rev-vdW-DF2 predicts that the reaction Rh(hfac)(CO)2* → Rh(CF3C(O)CC(CF3)O)(CO)2* + H* on Rh(211) (hfac: hexafluoroacetylacetonate) (remark: this method puts whole depositions too far uphill) has a ΔE of reaction with adsorbates at infinite separation of -0.15 eV. r2SCAN on r2SCAN+rVV10 geometries gives the reaction Y-O + H2O → Y-OH + H-O of one molecule with one Y-O bond in amorphous Y2O3 (at one 2.27 Å bond picked for a low product and as typical, with the attacked Y bonded to 7 O, and the leaving O to 4 Y at angles of 93°, 123° and 133° to the bond) (remark: the same calculation in r2SCAN+rVV10 missed its lab check on reaction energies; a learned potential made the glass; other bonds change too; the search is unsure in glasses with a metal; the attacked bond doesn't fully break) a ΔE_rxn (vs. free molecule + empty glass, negative = favourable) of -1.33 eV.